{"compound": "Rb2I3BrF2", "space_group": "Amm2, no. 38", "system": "Amm2 configuration, 0% heteroatomic pairs", "method": "PET-MAD-S 1.6+D3(BJ) (machine-learned potential)", "remark": "doubtful", "mean atomic volume [A^3/atom]": 33.1}